Formula	Symmetry	Case	Method	Result
trigonal Te	P3121	+1% uniaxial strain along [1-100]	PBE+D3(BJ)	average Poisson strain -0.268 %
HfSnS2Te2	P3m1	-	optB88-vdW	computed band gap E_g 0.00 eV
ordered In0.2Ga0.6Al0.2N	R3m, #160	-	PET-OMat-S (machine-learned potential)	Debye temperature from elastic constants 580.9 K
Zr2GeSiO8	Cmm2	-	DFT-PBE	formation energy per atom -2.64 eV/atom